Calculated properties

ZrTi3O8 [No. 47] by TPSS => hole mass (harmonic mean over directions) 2.213 m_e
In5SbSe9, sheet, in the Bi5SbSe9 lattice by GGA-PBEsol => hole mass (harmonic mean over directions) 0.494 m_e